ThIrSb [F-43m] (temperature: 900, carriers: holes, doping: 19) was studied in r2SCAN meta-GGA, where its mobility of holes at 900 K by AMSET along the second-best axis equals 19 cm²/(V s), its share of polar phonons in the pure crystal's scattering of holes at 900 K equals 84 %, its rate at which polar phonons scatter holes in the pure crystal at 900 K equals 93.0 per ps, its mobility with 10¹⁹ holes per cm³ at 900 K by AMSET equals 18 cm²/(V s), its conductivity with 10¹⁹ holes per cm³ at 900 K by AMSET equals 49 S/cm and its peak power factor with holes at 900 K by AMSET along the best axis equals 96.0 μW/(cm K²).